## Ba2 H2 Se1 (I4/mmm)
DFT-PBEsol results
hole effective mass mh* harmonically averaged over directions: 1.461 m_e
G_Hill: 18.56 GPa
E_VRH: 47.84 GPa
stiffness matrix element C11: 79.80 GPa
stiffness matrix element C12: 14.95 GPa

## Hf1 S3 Se1 Zr1 (Pm)
GLLB-SC results
hole effective mass mh* harmonically averaged over directions: 0.390 m_e

## BaHgF4 (barium mercury fluoride) (P4/mmm)
DFT (LDA) results
remark: doubtful
hole effective mass mh* harmonically averaged over directions: 2.030 m_e

## B2 Ga1 N1 P2 (P3m1)
TASK results
hole effective mass mh* harmonically averaged over directions: 0.330 m_e

## Cl1 F3 Pt2 Se2 (P1)
rVV10 results
remark: doubtful
hole effective mass mh* harmonically averaged over directions: 2.038 m_e

## Ge1 Mg1 O3 (R32)
DFT (r2SCAN) results
remark: doubtful
hole effective mass mh* harmonically averaged over directions: 2.597 m_e

## RbCdCl3 (rubidium cadmium chloride) (P63/mmc)
DFT-PBEsol results
remark: doubtful
hole effective mass mh* harmonically averaged over directions: 1.139 m_e

## Ge1 Pb2 Se1 Te2 (Imm2)
hybrid DFT (HSE06) results
remark: doubtful
hole effective mass mh* harmonically averaged over directions: 0.561 m_e

## F2 S1 Sr2 (P-3m1)
AM05 results
remark: doubtful
hole effective mass mh* harmonically averaged over directions: 1.518 m_e

## GaAl6Sb7 (gallium aluminum antimonide) (R3m)
vdW-DF3-opt2 results
hole effective mass mh* harmonically averaged over directions: 0.139 m_e

## H1 K2 Rb1 Te1 (P4/mmm)
LMBJ results
hole effective mass mh* harmonically averaged over directions: 1.234 m_e

## NaAgPtF6 (P312)
r²SCAN-L results
remark: doubtful
hole effective mass mh* harmonically averaged over directions: 6.701 m_e